{"formula": "rutile TiO2", "sg": "P4_2/mnm, #136", "case": "defect pair of Ti-site Mg and Ti-site Al, charge 0, spin 1/2, about C1 symmetry, nucleus: Ti with 6 O at 1.79 to 2.23 Å, 2.23 Å from the atom with the most spin", "xc": "DD-PBE0 on HSE06 geometries", "remark": "a lower, rearranged state exists", "⁴⁷Ti isotropic hyperfine coupling constant [MHz]": 0.78, "dipolar hyperfine constant T for ⁴⁷Ti (A∥ = a_iso + 2T) [MHz]": -0.13, "nuclear quadrupole coupling constant C_Q of ⁴⁷Ti [MHz]": -45.5, "∫(ρ↑ − ρ↓) dV over the atom's Voronoi cell [electrons]": -0.004}